First-principles data

RPBE//rev-vdW-DF2 gives the reaction MoO(OH)Br2* → MoO2Br2* + H* on Mo(111) (remark: only an estimate, as no saddle converged) an activation barrier from the adsorbed reactant of 0.56 eV.

r²SCAN+rVV10//rev-vdW-DF2 gives the dissociation of adsorbed BH into adsorbed B and H on Ir(211) (remark: the same calculation in rev-vdW-DF2 missed its lab check; the saddle is mainly another motion than the bond's breaking) an activation barrier from the adsorbed reactant of 0.23 eV.

RPBE//rev-vdW-DF2 predicts that CHCH(C)O(a) → CHCHO(a) + C(a) on the rhodium (211) surface has an activation barrier from the adsorbed reactant of 0.42 eV.

optB88-vdW//rev-vdW-DF2 predicts that the reaction CH3CH2I* → CH2CH2I* + H* on Ru(0001) precovered with 5.9 CH3 per nm² (1.02 nm² cell) (remark: the same calculation in rev-vdW-DF2 missed its lab check on clean surfaces' barriers; the saddle is mainly another motion than the bond's breaking; further bonds break past the saddle; the top lies below the separated reactants or products) has an activation barrier from the adsorbed reactant of -0.03 eV.

RPBE//rev-vdW-DF2 gives the reaction SiH3* → SiH2* + H* on Si-terminated TiSi(210) (axes b < c < a) an activation barrier from the adsorbed reactant of 0.25 eV.

rev-vdW-DF2 predicts that the reaction C2H6* → 2 CH3* on Si-terminated HfSi(210) (axes b < c < a) (remark: this method missed its lab check) has an activation barrier from the adsorbed reactant of 2.53 eV and an energy of the transition state relative to the gas-phase reactant of 2.11 eV.

r²SCAN+rVV10//rev-vdW-DF2 predicts that the dissociation of adsorbed Ti(C2H5)Cl3 into adsorbed TiCl3 and C2H5 on the Al-terminated Al3Ti(110) surface (remark: the same calculation in rev-vdW-DF2 missed its lab check) has an activation barrier from the adsorbed reactant of 0.60 eV.